Computed values

Fm-3m CdF2(110) on P212121 BaSiO3(001) | r²SCAN+rVV10 with HSE06 band edges | VBO (CdF2 − BaSiO3): -2.23 eV | CBO (CdF2 − BaSiO3): -3.46 eV
fluorite CaF2(110) on top of perovskite GdGaO3(100), coincidence cell 2 | r²SCAN+rVV10 with HSE06 band edges (remark: 4f levels left out) | VBO (CaF2 − GdGaO3): -1.63 eV | CBO (CaF2 − GdGaO3): 2.04 eV
P4/mmm MnAl(001) on Fm-3m CaS(100) | r²SCAN+rVV10 (remark: this method failed a lab check: work of separation) | interfacial work of separation: 0.854 J m-2
monoclinic intermetallic HfTa3Ni3Al5 [Cm, monoclinic] | PBEsol | modulus of rigidity: 111 GPa | modulus of elasticity: 276 GPa
tetragonal intermetallic LaErIr2(001) slab [P4/mmm, tetragonal] | PBEsol | E_surf: 1.28 J m-2
hexagonal zirconium tantalum gallium boride Zr2Ta2GaB6 [P-6m2, hexagonal] | r²SCAN | modulus of rigidity: 169 GPa | modulus of elasticity: 407 GPa
tetragonal Ta2Ni(101) on hexagonal NbSe2(0001) | r²SCAN+rVV10 | interfacial work of separation: 2.64 J m-2 | minimum atom–atom distance between film and substrate: 2.28 angstrom | contact potential difference (CPD): -1.37 eV
cubic MgAg(111) contact to 4H-CdBr2(0001) [4H polytype] | r²SCAN+rVV10 with HSE06 band edges (remark: this method failed a lab check: a barrier's change between two metals on one substrate) | n-SBH: 0.0461 eV | p-SBH: 3.84 eV